Computed values

## tetragonal In4SbAs3 (I-42m)
PET-MAD-S 1.6 (machine-learned potential) results
remark: doubtful: the cell and its end members may not have kept one structure
enthalpy of mixing ΔH_mix from the I-4m2 end members InSb and InAs: 4.355 meV per atom